Calculated properties

monoclinic Sr2AcUO6 in #14; r2SCAN+U shifted to the HSE06 gap; principal refractive index at 589 nm (axis nearly normal to the ab plane): 1.95; index of refraction for b-polarized light (589 nm): 1.97; refractive index n at 7° from [100] (λ = 589 nm): 1.98
orthorhombic V2O3F in #63; r2SCAN+U shifted to the HSE06 gap; na(589 nm): 3.37; index of refraction for b-polarized light (589 nm): 2.99; c-axis refractive index at 589 nm: 3.16
orthorhombic FePCl8 in #57; r2SCAN+U+rVV10 shifted to the HSE06 gap; na(589 nm): 1.86; index of refraction for b-polarized light (589 nm): 1.80; c-axis refractive index at 589 nm: 1.83
Li2Pb(OH)6 in P21/c; r2SCAN shifted to the HSE06 gap; principal refractive index at 589 nm (axis nearly normal to the ab plane): 1.71; index of refraction for b-polarized light (589 nm): 1.72; refractive index n at 6° from [100] (λ = 589 nm): 1.76
trigonal Cs2PdTeO6 in #164; r2SCAN shifted to the HSE06 gap; ordinary-ray index of refraction at a wavelength of 589 nm: 1.86; c-axis refractive index at 589 nm: 2.29
triclinic Bi2CuS3 in #2; r2SCAN+rVV10 shifted to the HSE06 gap; 589 nm refractive index along an indicatrix axis inclined at 31° to b: 3.73; refractive index n at 47° from [100] (λ = 589 nm): 3.92; n (λ = 589 nm, E at 35° to c): 4.47
Ca4BiAsO in I4mm; r2SCAN shifted to the HSE06 gap + spin-orbit coupling; ordinary-ray index of refraction at a wavelength of 589 nm: 3.29; c-axis refractive index at 589 nm: 3.14
trigonal RbTlClF in #156; r2SCAN+rVV10 shifted to the HSE06 gap; ordinary-ray index of refraction at a wavelength of 589 nm: 1.86; c-axis refractive index at 589 nm: 1.87
monoclinic KTiCl4 in #15; r2SCAN+U+rVV10 shifted to the HSE06 gap; n (λ = 589 nm, E at 49° to c): 1.66; index of refraction for b-polarized light (589 nm): 1.72; refractive index n at 27° from [100] (λ = 589 nm): 1.72
triclinic C24H30Cd2N2O10 in #2; r2SCAN+rVV10 shifted to the HSE06 gap; 589 nm refractive index along an indicatrix axis inclined at 51° to b: 1.62; refractive index n at 39° from [100] (λ = 589 nm): 1.76; n (λ = 589 nm, E at 14° to c): 1.80
BiSbO4 in P21/c; r2SCAN shifted to the HSE06 gap; n (λ = 589 nm, E at 29° to c): 2.24; index of refraction for b-polarized light (589 nm): 2.31; refractive index n at 46° from [100] (λ = 589 nm): 2.42
orthorhombic CsTl2TaO4 in #44; r2SCAN shifted to the HSE06 gap; na(589 nm): 2.01; index of refraction for b-polarized light (589 nm): 2.03; c-axis refractive index at 589 nm: 1.98
KHTeO3 in P-1; r2SCAN shifted to the HSE06 gap; 589 nm refractive index along an indicatrix axis inclined at 38° to b: 1.70; 589 nm refractive index along an indicatrix axis inclined at 53° to b: 1.80; n (λ = 589 nm, E at 37° to c): 1.83
C6H26As2Mn3N8S6 in P-1; r2SCAN+rVV10 shifted to the HSE06 gap; refractive index n at 18° from [100] (λ = 589 nm): 1.94; 589 nm refractive index along an indicatrix axis inclined at 54° to b: 2.04; 589 nm refractive index along an indicatrix axis inclined at 40° to b: 2.09
Na6PoO6 in R-3; r2SCAN shifted to the HSE06 gap; ordinary-ray index of refraction at a wavelength of 589 nm: 1.83; c-axis refractive index at 589 nm: 1.88
monoclinic SrVF5 in #14; r2SCAN+U shifted to the HSE06 gap; index of refraction for b-polarized light (589 nm): 1.53; principal refractive index at 589 nm (axis nearly normal to the ab plane): 1.54; refractive index n at 6° from [100] (λ = 589 nm): 1.55